{"compound": "Co2CuAl3", "space_group": "Cmmm, no. 65", "method": "PBEsol", "average volume per atom [A^3/atom]": 11.8}
{"compound": "CaLaCu2Si2Ge2", "space_group": "Cm", "system": "2 + 2 superlattice", "method": "HISS", "average volume per atom [A^3/atom]": 18.9}
{"compound": "CaCoRuSiGe", "space_group": "P4mm, no. 99", "system": "SL with (m, n) = (2, 2)", "method": "r²SCAN", "average volume per atom [A^3/atom]": 16.4}
{"compound": "AgAuCu4", "space_group": "Amm2, no. 38", "system": "SL with (m, n) = (1, 1)", "method": "r²SCAN", "average volume per atom [A^3/atom]": 13.5}